Computed values

When InZn2PN4 (space group #31) is calculated with hybrid DFT (HSE06), the computed VBM–CBM gap is 2.85 eV.
We ran PBEsol+D3(BJ) on AlIn3Sb3As (space group #8) and found that its computed VBM–CBM gap is 0.00 eV.
When AlCu2Ba (space group #166) is calculated with DFT (r2SCAN) (remark: without LO-TO splitting), the maximum zone-center phonon frequency (no LO-TO splitting) is 313 cm⁻¹.
We ran hybrid DFT (HSE06) on Hg3MgS2Te2 (space group #160) and found that its formation energy from the elements is -0.41 eV per atom.